Computed values

r2SCAN run on MoZrP [P6̄2m] finished: orientation-averaged linear CTE (100 K) = 3.5 ppm/K, orientation-averaged linear CTE (200 K) = 6.0 ppm/K, orientation-averaged linear CTE (300 K) = 6.8 ppm/K, orientation-averaged linear CTE (400 K) = 7.2 ppm/K, orientation-averaged linear CTE (500 K) = 7.4 ppm/K, orientation-averaged linear CTE (700 K) = 7.5 ppm/K
r2SCAN run on PtCu₂Y₂Ba₃O₁₀ [C2/m] finished: orientation-averaged linear CTE (1000 K) = 12.1 ppm/K
r2SCAN run on pyrite-type zinc peroxide finished: orientation-averaged linear CTE (1000 K) = 11.1 ppm/K, orientation-averaged linear CTE (1300 K) = 11.2 ppm/K
r2SCAN run on GaIn₃P₄ [P4̄3m] finished: orientation-averaged linear CTE (100 K) = 1.5 ppm/K, orientation-averaged linear CTE (200 K) = 4.2 ppm/K, orientation-averaged linear CTE (300 K) = 5.2 ppm/K, orientation-averaged linear CTE (400 K) = 5.6 ppm/K, orientation-averaged linear CTE (500 K) = 5.8 ppm/K, orientation-averaged linear CTE (700 K) = 6.0 ppm/K
r2SCAN run on calcium ferrite-type MgAl2O4 [Pnma] finished: orientation-averaged linear CTE (1300 K) = 11.8 ppm/K
r2SCAN run on Be2Ge2AsP3 [C2] finished: orientation-averaged linear CTE (1000 K) = 7.4 ppm/K, orientation-averaged linear CTE (1300 K) = 7.5 ppm/K
r2SCAN run on Al₂Ag₂Se₃S [C2] finished: orientation-averaged linear CTE (1000 K) = 7.2 ppm/K
r2SCAN run on SnGe₃ [P4̄m2] finished: orientation-averaged linear CTE (100 K) = 3.4 ppm/K, orientation-averaged linear CTE (200 K) = 6.0 ppm/K, orientation-averaged linear CTE (300 K) = 6.8 ppm/K, orientation-averaged linear CTE (400 K) = 7.1 ppm/K, orientation-averaged linear CTE (500 K) = 7.3 ppm/K, orientation-averaged linear CTE (700 K) = 7.4 ppm/K
r2SCAN+U run on R-phase bismuth ferrite finished: orientation-averaged linear CTE (1000 K) = 10.1 ppm/K, orientation-averaged linear CTE (1300 K) = 10.2 ppm/K
r2SCAN run on strontium metavanadate (SrV₂O₆) [Pnma] finished: orientation-averaged linear CTE (1000 K) = 12.8 ppm/K
r2SCAN+rVV10 run on platinum ditelluride (PtTe₂) [P3̄m1] finished: orientation-averaged linear CTE (100 K) = 10.1 ppm/K, orientation-averaged linear CTE (200 K) = 11.4 ppm/K, orientation-averaged linear CTE (300 K) = 11.7 ppm/K, orientation-averaged linear CTE (400 K) = 11.8 ppm/K, orientation-averaged linear CTE (500 K) = 11.8 ppm/K, orientation-averaged linear CTE (700 K) = 11.8 ppm/K; vs experiment: linear thermal expansion coefficient = 5.8 10⁻⁶/K (Cd(OH)2 type, powder, along a, 293 to 1143 K, high-temperature X-ray diffraction)
r2SCAN run on Al₂Fe₃Si₄ [Cmcm] finished: orientation-averaged linear CTE (1000 K) = 10.1 ppm/K, orientation-averaged linear CTE (1300 K) = 10.3 ppm/K